{"formula": "amorphous Na2Si2O5", "case": "reaction Na-O + NH3 → Na-NH2 + H-O of one molecule with one Na-O bond, at one 2.24 Å bond picked as typical, with the attacked Na bonded to 5 O, and the leaving O to 1 Si and 3 Na at angles of 86°, 116° and 120° to the bond", "xc": "r2SCAN+rVV10", "remark": "not checked against measurements; a learned potential made the glass; other bonds change too; the search is unsure in glasses with a metal; includes a lasting rearrangement of the glass", "energy of the molecule beside the bond before it reacts (relative to the free gas and the empty glass) [eV]": 0.06}
{"formula": "N DB (two Si backbonds) + F near the Si₂N₂O/Si(001) interface", "case": "4.6 Å into the amorphous Si2N2O from interface 1", "xc": "HISS", "remark": "one site in one model; the site was built around H, so may be tight; a lower structure may be missing; not checked against measurements", "binding energy (positive if bound) relative to a free F atom (charge 0 before and after) [eV]": 2.53, "binding energy (positive if bound) relative to a free F atom (Fermi level at the VBM of Si) [eV]": 2.47, "binding energy (positive if bound) relative to a free F atom (Fermi level at mid-gap of Si) [eV]": 1.77, "binding energy (positive if bound) relative to a free F atom (Fermi level at the CBM of Si) [eV]": 1.07}